DFT results

Calculations on SbAs9Cl26 in P1 with rev-vdW-DF2 yield a volume of 30.3 Å³/atom.
Calculations on (As2F2)(AsCl3)6 in P-1 with rev-vdW-DF2 yield a volume of 29.7 Å³/atom.
With r2SCAN, we obtain for VMn2Co3Ge2Si in Amm2 a volume of 12.7 Å³/atom.
Calculations on YHfONTe in P-3m1 with r2SCAN yield a volume of 17.6 Å³/atom.
Calculations on CrKr2F10 in R-3m with r2SCAN+rVV10 yield a volume of 24.4 Å³/atom.
With LDA, we obtain for AgGaI4 in I-4 a volume of 35.3 Å³/atom.
Calculations on V3W6Mo2 in C2/m with r2SCAN yield a volume of 15.1 Å³/atom.
Calculations on LiMg3PtAg3 in R-3m with r2SCAN+rVV10 yield a volume of 16.5 Å³/atom.